Simulation summary

compound, space group, functional, computed energy gap [eV]
GeNTi2, R-3m, LDA, 0.00